PtAl2 (space group Fm-3m), Hf on Al's site by optB86b-vdW on r2SCAN geometries (remark: not checked against measurements) -> defect formation energy of dissolved Hf, chemical potentials fixed by bulk Hf and bulk Al 0.46 eV
aluminum nitride (AlN), Ga substituting for Al next to O substituting for N, charge 0, spin 1/2, about Cs symmetry, nucleus: Ga with 3 N at 1.96 to 1.97 Å, part of the defect and with the most spin by DFT-HSE06 (remark: this charge is never the stable one) -> C_Q(⁶⁹Ga) 17.0 MHz, electric field gradient asymmetry parameter 0.24, site spin magnetisation (Voronoi-cell integration) 0.391 electrons, s contribution to the site's PAW-sphere spin magnetisation 0.140 electrons, net p-electron spin within the atom's projector augmented-wave sphere 0.137 electrons
monoclinic zirconia (space group P2_1/c, no. 14), Nb substituting for Zr, charge 0, spin 1/2, about C1 symmetry, nucleus: Zr with 7 O at 2.05 to 2.28 Å, 3.43 Å from the atom with the most spin by DFT-HSE06 (remark: hardly checked against measurements for such a metal; the isotropic part is numerically unsure by about 3 MHz; the isotropic part lacks core polarization) -> ⁹¹Zr isotropic hyperfine coupling constant -13.0 MHz
amorphous In-Ga-Zn oxide (In:Ga:Zn = 2:3:1), O atom (neighbours Ga at 1.82 Å (which has 4 O), Ga at 1.85 Å (5 O), Zn at 1.94 Å (4 O)), defect-free, quenched sample 3, 1 eV broadening, energy scale calibrated to ZnO's measured peak by r2SCAN with half a core hole (remark: such values missed their lab check; a learned potential made the glass) -> O K-edge onset energy (σ = 0.25 Mb) 533.17 eV, O K-edge XAS centroid (528–548 eV) 539.16 eV, X-ray absorption peak energy E_p (O K edge, 1st of 4 peaks) 535.7 eV, energy of the 2nd of 4 maxima in the oxygen K-edge X-ray absorption spectrum 537.9 eV, energy of the 3rd of 4 peaks in the O K-edge XAS spectrum 544.2 eV, photon energy of the 4th of 4 absorption maxima at the oxygen K edge 546.4 eV
a-InGaZnO4 with 6.9 surface OH sites per nm², band of the scissor of CH2 bonded to C and Zn (one mode per cell) at the reacting site after the step O-H* + ZnEt2 → O-ZnEt* + C2H6, 1.2 nm² surface cell by DFT-PBEsol (remark: not checked against measurements; one small patch, and a learned potential made the glass; the product may have lower forms; rough, from few k-points) -> total in-plane IR intensity per cell (both components added) 0.1 km/mol
wurtzite AlN co-doped with Zn (16.7% of cation sites) and Ti (16.7% of cation sites), (0001) film under -2% biaxial strain, one quasirandom Al32Zn8Ti8N48 supercell, lowest of the unconstrained polarization-reversal paths found, 48 f.u. reversed by DFT (LDA) (remark: not checked against measurements) -> polarization reversal barrier 95.0 meV per formula unit
amorphous ternary oxide containing indium and gallium in a mole ratio of 1 to 2, non-defective cell, melt-quench realization 8 by r2SCAN ΔSCF (remark: such values missed their lab check; a learned potential made the glass) -> change in the average core-level separation E_b(O 1s) − E_b(In 3d) compared with the In2O3 crystal 0.21 eV, shift of the average ΔBE (O 1s − Ga 2p) from its value in crystalline β-Ga2O3 -0.13 eV
N interstitial located at the Sigma 5 (310)[001] symmetric tilt boundary in fluorite NiSi2, optimal segregation site, A = 0.92 nm² per solute atom by DFT-r2SCAN -> V_Voronoi of the N solute 12.9 Å3
tetragonal rutile tin dioxide, migration of the Pt interstitial, path: the lowest for long-range travel along one line, charge +2 by DFT-r2SCAN (remark: not checked against measurements) -> E_m(ΔV/V_0 = -1.5%, hydrostatic strain) 1.088 eV, E_m(ΔV/V_0 = +1.5%, hydrostatic strain) 1.101 eV, migration energy at -2% biaxial strain in the (001) plane 1.134 eV, migration energy at +2% biaxial strain in the (001) plane 1.044 eV, activation energy for migration in the most favorable orientation, uniaxially stressed along [100] to -1% strain 1.127 eV, activation energy for migration in the most favorable orientation, uniaxially stressed along [100] to +1% strain 1.120 eV
4H-silicon carbide, Cl substituting for C next to Mg substituting for Si, 4H polytype, charge 0, spin 1/2, on the hexagonal site of C and the quasi-cubic site of Si, about C1 symmetry, nucleus: Mg with 3 C at 2.02 to 2.03 Å and 1 Cl at 2.32 Å, part of the defect, 3.87 Å from the atom with the most spin by PBEsol on HSE06 geometries (remark: the isotropic part lacks core polarization) -> ²⁵Mg isotropic hyperfine coupling constant -0.01 MHz, anisotropic ²⁵Mg hyperfine coupling constant b (A∥ = a + 2b) -0.07 MHz
amorphous In-Zn oxide (In:Zn = 1:2), Zn atom (bonded to 4 O at 1.91 to 2.00 Å), defect-free, quenched sample 3 by r2SCAN with semicore states (remark: such values missed their lab check; a learned potential made the glass) -> QCC C_Q for Zn-67 -18.6 MHz
Si(100)-(2×1) slab with one OH at the same end of every dimer in a row and one H at the opposite end, C atom (in a molecule with no bond to the surface; bonded to 3 H and Si; one of 3 alike) of intact adsorbed SiMe3(OEt), θ = 0.85 nm⁻² by r2SCAN ΔSCF on r2SCAN+rVV10 geometries (remark: not checked against measurements; the surface is metastable, as it has a lower form) -> core-level C 1s binding-energy shift (relative to C bonded to 3 H and Si in gaseous SiMe3(OEt)) -0.25 eV, initial-state part of the C 1s shift (relative to C bonded to 3 H and Si in gaseous SiMe3(OEt)) 0.73 eV, final-state (screening) part of the C 1s shift (relative to C bonded to 3 H and Si in gaseous SiMe3(OEt)) -0.98 eV
the reaction Zr(CH3O)(MeCp)2* → Zr(CH3O)(MeCp)* + (MeCp)* on Al-terminated D023-ZrAl3(110) by harmonic transition-state theory on rev-vdW-DF2 (remark: this method missed its lab check on barriers; the barrier may be far too high, as the path may not begin at the reactant's lowest pose; no saddle was found on the path) -> decadic logarithm of the forward rate coefficient in s⁻¹ at 200 °C 8.0, decadic logarithm of the forward rate coefficient in s⁻¹ at 300 °C 9.1, decadic logarithm of the forward rate coefficient in s⁻¹ at 400 °C 9.9, log10 of the reverse rate constant in s⁻¹ at 300 °C, per site at unit coverages 5.7
polar orthorhombic (Pca21) HfO2 with La on 6.25% of the cation sites and compensating vacancies on 1.56% of the O sites, (001) film at -2% biaxial strain, one quasi-random Hf30La2O63 cell, lowest unconstrained path found for polarization reversal in 32 formula units by HSE06 on r2SCAN+rVV10 geometries (remark: not checked against measurements) -> polarization reversal barrier 31.2 meV per formula unit
ZrB2 (space group P6/mmm), F trapped at a vacancy of Zr by DFT-r2SCAN (remark: not checked against measurements) -> common logarithm of the vacancy content per matrix atom that puts half of the F in F–vacancy complexes at 100 °C -43.1, common logarithm of the vacancy content per matrix atom that puts half of the F in F–vacancy complexes at 400 °C -24.6, common logarithm of the vacancy content per matrix atom that puts half of the F in F–vacancy complexes at 800 °C -16.0
vapor-phase ligand metathesis of AlHF2 with SiH4 giving AlH2F and SiH3F by ωB97M-V//ωB97X-D3(BJ) (remark: not checked against measurements; the saddle lies below the separated products) -> ΔH‡(298 K) relative to separated reactants on the singlet surface 48.4 kJ mol⁻¹